formula	system	method	remark	E<sub>surf</sub> [J/m^2]
MnP-type chromium monoarsenide(100) surface	11.2 Å film	DFT-LDA	doubtful: it includes the strain energy of another functional's geometry	2.4